compound, system, functional, remark, result
"hydroxylated α-cristobalite SiO2(101) (single silanols, 4.9 OH/nm²)", "band of the bend of OH bonded to Si (mixed with the Si-O stretch of OH bonded to Si; motion of the slab's own bonds; 5 modes per cell) at the reacting site after the step O-SiMe3* + BCl3 → O-BCl2* + SiMe3Cl (earlier: SiMe3(NMe2) binds at O-H and loses NMe2 as HNMe2), supercell cross-section 1.6 nm²", DFT (PBEsol), "not checked against measurements; the product may have lower forms; rough, from few k-points", IR band intensity per simulation cell (sum over both field directions parallel to the surface) 1100 km/mol
β-Si3N4(0001) with 6.0 NH2 and 6.0 NH per nm², "band of the Si-N stretch of NH2 bonded to Si (mixed with the motion of the slab's own bonds; 7 modes per cell) at the reacting site before the step N-H* + MoCl5 → N-MoCl4* + HCl, 1.5 nm² cell", DFT (PBEsol), "not checked against measurements; rough, from few k-points", IR band intensity per simulation cell (sum over both field directions parallel to the surface) 570 km/mol
clean Ru(0001), "band of the C-H stretch of CH3 bonded to N (the 5th highest in wavenumber of 7 such; 2 modes per cell) at the reacting site after the step Ta(NMe2)5 → Ta(NMe2)4* + NMe2*, supercell cross-section 1.0 nm²", DFT (PBEsol), not checked against measurements; another conformer than in r2SCAN+rVV10; the product may have lower forms, infrared band strength per cell for out-of-plane polarisation 0.3 km/mol
amorphous InGaZnO4 with 6.9 OH per nm², "band of the umbrella of CH3 bonded to Si (2 modes per cell) at the reacting site after the step O-H* + O-SiMe2(NMe2)* → (O)2SiMe2* + HNMe2 (earlier: SiMe2(NMe2)2 binds at O-H and loses NMe2 as HNMe2), 1.2 nm² cell", DFT (PBEsol), "not checked against measurements; one small patch, and a learned potential made the glass; the product may have lower forms", infrared band strength per cell for out-of-plane polarisation 35 km/mol
2×1-reconstructed (100) face of silicon with one hydrogen atom chemisorbed on every dimer atom, "band of the C-C stretch of CH bonded to two C and Ru (the lower in wavenumber of 2 such; one mode per cell) at the reacting site after the step Si-H* + RuCp2 → Si-Ru(C5H5)* + CpH, supercell cross-section 1.2 nm²", DFT (PBEsol), "not checked against measurements; the product may have lower forms; rough, from few k-points", IR band intensity per simulation cell (sum over both field directions parallel to the surface) 2.1 km/mol
clean Mo(110), "band of the skeletal bend at CH bonded to two C and two Mo (mixed with the skeletal bend at C bonded to two C and two Mo; the higher in wavenumber of 2 such; one mode per cell) at the reacting site after the step C5H5* → C5H4* + H* (earlier: Cp is adsorbed alone), supercell cross-section 1.1 nm²", DFT (PBEsol), not checked against measurements; the product may have lower forms, infrared band strength per cell for out-of-plane polarisation 0.2 km/mol
clean Ir(111), "band of the twist of SiH2 bonded to three Ir (one mode per cell) at the reacting site before the step SiH3* → SiH2* + H* (earlier: SiH4 dissociates at its bond to H), supercell cross-section 1.0 nm²", rev-vdW-DF2, "not checked against measurements; one H had left the Si atom beforehand, which the equation doesn't show", infrared band strength per cell for out-of-plane polarisation 1.3 km/mol
hydroxylated m-HfO2(-111) with 2.3 terminal and 2.3 bridging OH groups per nm², "band of the bend of OH bonded to two Hf (the highest in wavenumber of 6 such; one mode per cell) at the reacting site after the step O-H* + TaCl5 → O-TaCl4* + HCl, supercell cross-section 1.3 nm²", r2SCAN+rVV10, not checked against measurements; the product may have lower forms, infrared band strength per cell for out-of-plane polarisation 1.3 km/mol
OH-terminated α-Al2O3(0001) with 15.3 bridging OH nm⁻², "band of the O-H stretch of OH bonded to two Al (one mode per cell) at the reacting site after the step O-SiMe3* + TiCl4 → O-TiCl3* + SiMe3Cl (earlier: SiMe3(NMe2) binds at O-H and loses NMe2 as HNMe2), supercell cross-section 1.4 nm²", DFT (PBEsol), "not checked against measurements; the product may have lower forms; rough, from few k-points", IR band intensity per simulation cell (sum over both field directions parallel to the surface) 13 km/mol
"Si0.5Ge0.5(100) with each dimer bearing OH at its Si end and H at its Ge end, on alternating sides from dimer to dimer along the row", "band of the C-H stretch of CH3 bonded to N (one mode per cell) at the reacting site after the step O-H* + Hf(NMe2)4 → O-Hf(NMe2)3* + HNMe2, supercell cross-section 1.2 nm²", DFT (PBEsol), "not checked against measurements; one random arrangement of the alloy; the product may have lower forms; rough, from few k-points", IR band intensity per simulation cell (sum over both field directions parallel to the surface) 3.0 km/mol
bare Rh(111), "band of the symmetric C-H stretch of CH3 bonded to O (one mode per cell) at the reacting site before the step OMe* → O* + CH3* (earlier: OMe is adsorbed alone), 1.0 nm² cell", r2SCAN+rVV10, not checked against measurements, infrared band strength per cell for out-of-plane polarisation 22 km/mol
AlN(10-10) slab with a single H adsorbed on every top-layer N and a single NH2 on every top-layer Al, "band of the Al-N stretch of NH2 bonded to Al (mixed with the motion of the slab's own bonds; rock of NH2 bonded to Al; 5 modes per cell) at the reacting site after the step N-H* + HfCl4 → N-HfCl3* + HCl, supercell cross-section 0.9 nm²", r2SCAN+rVV10, not checked against measurements; noisy force constants; the product may have lower forms, infrared band strength per cell for out-of-plane polarisation 63 km/mol